Simulation summary

At the HSE06 on r2SCAN geometries level, a Ga atom (bonded to 5 O at 1.85 to 1.97 Å) in Ga₂O₃ with an amorphous structure (pristine, quenched model 2) (remark: such values missed their lab check; a learned potential made the glass) shows a C_Q(⁷¹Ga) of -5.6 MHz.

At the RPBE//rev-vdW-DF2 level, the step Si₃H₈* + Cl* → SiH₃SiH₂SiH₂* + HCl* on the Si-terminated (111) facet of the C54 phase of TiSi₂ shows an E_a relative to separately adsorbed reactants of 1.12 eV.

According to PBE0-D3(BJ)//ωB97X-D3(BJ), the gas-phase dissociative electron attachment e⁻ + ScCl2Br → ScCl2⁻ + Br (remark: not checked against measurements) has an E_th (thermochemical, 0 K) of 3.05 eV.

According to r2SCAN+rVV10//rev-vdW-DF2, the reaction TiNCl2* → TiCl2* + N* on N/Ti-terminated TiN(100) (remark: this method puts whole depositions too far uphill) has a ΔE_r (each adsorbed species calculated separately) of 2.85 eV.